Fe8Al2Si (C2/m), (100) surface, 10.0 Å film / PBEsol / average distance from each atom to its closest neighbor: 2.382 Å / z$_{max}$ − z$_{min}$ of the slab's atomic positions: 9.723 Å / smallest interatomic separation: 2.347 Å
V$_3$C, film with its surfaces parallel to the (100) planes, ~8 Å thick, outermost V replaced by Nb / PBEsol / average distance from each atom to its closest neighbor: 2.034 Å / thickness t measured between outermost atomic centres: 6.943 Å / distance from a substituent to the closest unsubstituted atom of the slab: 2.040 Å
CaScTiPt2 (I-4m2), (100) surface, 13.1 Å film / r2SCAN / average distance from each atom to its closest neighbor: 2.676 Å / z$_{max}$ − z$_{min}$ of the slab's atomic positions: 11.22 Å / smallest interatomic separation: 2.446 Å
lanthanum vanadate (P4/nbm), (100) surface plane, 11.5-Å-thick slab / HSE06 / average distance from each atom to its closest neighbor: 1.833 Å / z$_{max}$ − z$_{min}$ of the slab's atomic positions: 10.49 Å / smallest interatomic separation: 1.677 Å